Calculated properties

monoclinic PN2H (space group P2/c); r²SCAN; m_e*: 1.30 m₀
monoclinic SnTeSe4 (space group C2/m); r2SCAN+rVV10; m_e*: 0.39 m₀
tetragonal Np(IO3)4 (space group P42/n); r2SCAN+rVV10; m_e*: 33.00 m₀
triclinic SrCuZn(PO4)2 (space group P-1); r²SCAN; m_e*: 28.00 m₀